crystal & symmetry & system & theory & volume [A^3/atom] \\
\hline
NiCoO$_2$ & R$\bar{3}$m, no. 166 & +2.4% biaxial strain parallel to (0001) & optB88-vdW & 10 \\